CsK3P2O6F2 (space group Pmn21)
functional: PBEsol
remark: doubtful: the cell and its end members may not have kept one structure
mixing enthalpy with respect to Pnma K2PO3F and Pnma Cs2PO3F: 21.20 meV atom⁻¹